Simulation summary

When O4WZn (No. 88) is calculated with DFT-PBEsol, the me* is 0.98 m0. We ran DFT-HSE06 on AgIn3N2Se2 (No. 115) (remark: doubtful: it includes the strain energy of another functional's geometry) and found that its formation energy per atom is -0.14 eV/atom.